At the PBE level, C15 ZrZn2 (space group Fd-3m) shows a lowest optical phonon at the zone centre (negative if imaginary) of 97.82 cm⁻¹.
At the MACE-MPA-0 (machine-learned potential) level, Ti2Co3Ag (space group R-3m) shows a lowest optical phonon at the zone centre (negative if imaginary) of -53.11 cm⁻¹.
At the PET-OMat-S (machine-learned potential) level, Ag2GeWSe6 (space group R3) shows a lowest optical phonon at the zone centre (negative if imaginary) of 30.90 cm⁻¹.
According to PET-MAD-S 1.6 (machine-learned potential), TaTiCN (space group P4/mmm) has a lowest optical phonon at the zone centre (negative if imaginary) of 136.5 cm⁻¹.
According to EAM (force field), CoNiCu (space group C2) has a lowest optical phonon at the zone centre (negative if imaginary) of 130.0 cm⁻¹.
According to GFN1-xTB (tight binding), zinc-blende Si0.5Ge0.5 (space group F-43m) ((110)-plane biaxial strain: -1.6%) has a lowest optical phonon at the zone centre (negative if imaginary) of 338.0 cm⁻¹.
According to MACE-MPA-0 (machine-learned potential), CoCu (space group I41/amd) has a lowest optical phonon at the zone centre (negative if imaginary) of 140.4 cm⁻¹.
According to PBE, MgPb (space group P4/mmm) (+1.2% biaxial strain in the (001) plane) has a lowest optical phonon at the zone centre (negative if imaginary) of 133.4 cm⁻¹.
According to SevenNet-l3i5+D3(BJ) (machine-learned potential), Sc5InN6 (space group P2/m) has a lowest optical phonon at the zone centre (negative if imaginary) of 129.2 cm⁻¹.
At the PBEsol level, Au2Pb (space group Fd-3m) (-1% biaxial strain in the (001) plane) shows a lowest optical phonon at the zone centre (negative if imaginary) of -28.79 cm⁻¹.
According to LDA, Cu2InAlO4 (space group P-3m1) (uniaxial strain ∥ [1-100]: +3.6%) has a lowest optical phonon at the zone centre (negative if imaginary) of 39.81 cm⁻¹.
At the PBE level, wurtzite indium antimonide (uniaxial strain ∥ [11-20]: +2.4%) shows a lowest optical phonon at the zone centre (negative if imaginary) of 28.63 cm⁻¹.
According to PET-OMat-S (machine-learned potential), a 2D sheet of CaCdCl4 (+1.5% in-plane uniaxial strain perpendicular to the shortest lattice vector) has a lowest optical phonon at the zone centre (negative if imaginary) of 53.13 cm⁻¹.
At the SevenNet-l3i5+D3(BJ) (machine-learned potential) level, tetradymite-type Sb2SeTe2 (under +1.5% shear between [11-20] and [0001]) shows a lowest optical phonon at the zone centre (negative if imaginary) of 41.39 cm⁻¹.
At the PET-MAD-S 1.6 (machine-learned potential) level, wurtzite gallium arsenide (space group P63mc) shows a lowest optical phonon at the zone centre (negative if imaginary) of 63.04 cm⁻¹.
At the SevenNet-l3i5 (machine-learned potential) level, LuGaO3 (space group C2/m) shows a lowest optical phonon at the zone centre (negative if imaginary) of -57.20 cm⁻¹.
At the PET-OMat-S (machine-learned potential) level, Sb2FeNiS2 (space group Pm) shows a lowest optical phonon at the zone centre (negative if imaginary) of 62.93 cm⁻¹.
At the rev-vdW-DF2 level, cubic indium phosphide (space group F-43m) ((001)-plane biaxial strain: +1%) shows a lowest optical phonon at the zone centre (negative if imaginary) of 283.9 cm⁻¹.
At the rev-vdW-DF2 level, 1T-platinum disulfide (space group P-3m1) shows a lowest optical phonon at the zone centre (negative if imaginary) of 289.2 cm⁻¹.
At the PET-MAD-S 1.6 (machine-learned potential) level, ordered AlSb0.75As0.25 (space group P-43m) shows a lowest optical phonon at the zone centre (negative if imaginary) of 64.47 cm⁻¹.
At the PET-OMat-S (machine-learned potential) level, AgCu5AlSn (space group R3m) shows a lowest optical phonon at the zone centre (negative if imaginary) of 51.90 cm⁻¹.
According to PBEsol, a 2D sheet of ZnGeI6 has a lowest optical phonon at the zone centre (negative if imaginary) of -142.4 cm⁻¹.
According to SevenNet-0 (machine-learned potential), InAlO3 (space group R3c) ((0001)-plane biaxial strain: +0.75%) has a lowest optical phonon at the zone centre (negative if imaginary) of 135.9 cm⁻¹.
According to MACE-MPA-0 (machine-learned potential), In3Pb2 (space group C2/m) (remark: doubtful) has a lowest optical phonon at the zone centre (negative if imaginary) of 21.54 cm⁻¹.